Simulation summary

According to PET-OMat-S (machine-learned potential), ZrNbN2 (P-6m2) (+3% uniaxial strain along [11-20]) (remark: without LO-TO splitting) has a highest phonon wavenumber at q = 0 (without LO–TO splitting) of 627 1/cm.
At the HSE06 hybrid DFT level, AlTaO4 (aluminum tantalum oxide) (No. 113) shows a computed band gap of 5.07 eV.
According to r2SCAN meta-GGA, ordered AlP0.5As0.5 (No. 8) has a computed Eg (direct) of 1.880 eV.
According to rev-vdW-DF2, TiMoTe4 (titanium molybdenum telluride) (No. 12) (+1% uniaxial strain parallel to [010]) has a maximum first-shell Ti–neighbour separation r_max of 2.783 Å and a mean ε_trans of -0.263 %.